Calculated properties

DFT-HSE06 predicts that TaRhGaO₆ [P4₂nm] has a calculated minimum vertical gap between the valence and conduction bands of 1.74 eV.

DFT-r2SCAN predicts that iridium(III) fluoride [Fd-3m] has a calculated minimum vertical gap between the valence and conduction bands of 1.92 eV and a calculated electronic band gap E_g with SOC included of 1.57 eV.

r2SCAN+rVV10 predicts that InSn(BF4)F2 [C2] has a calculated minimum vertical gap between the valence and conduction bands of 3.68 eV and a calculated electronic band gap E_g with SOC included of 3.08 eV.

r2SCAN+rVV10 gives UCdNa₂Te₄ [P2/m] a calculated minimum vertical gap between the valence and conduction bands of 0.75 eV and a calculated electronic band gap E_g with SOC included of 0.59 eV.